| crystal | system | functional | remark | O K-edge absorption onset at a cross section of 0.25 Mb [eV] | O K-edge XAS centroid (528–548 eV) [eV] | position of the 1st of 3 absorption peaks at the O K edge [eV] | O K-edge XAS peak position (peak 2 of 3) [eV] | energy of the 3rd of 3 absorption maxima at the oxygen K edge [eV] |
|---|---|---|---|---|---|---|---|---|
| amorphous InGaZnO4 | O atom (neighbours Ga at 1.90 Å (which has 4 O), Zn at 2.14 Å (4 O), In at 2.18 Å (4 O), Zn at 2.22 Å (4 O); 2.51 Å from the defect) at an O vacancy (charge +2; the missing O was bonded to 1 Ga and 3 Zn; nearest metals Zn at 2.1 Å, Zn at 2.1 Å, Ga at 2.1 Å, Zn at 2.3 Å and Ga at 3.1 Å), broadening = 1 eV, energy calibrated to expt. ZnO peak | LAK with a full core hole on r2SCAN geometries | such values missed their lab check; a learned potential made the glass | 531.82 | 538.00 | 534.6 | 536.5 | 543.2 |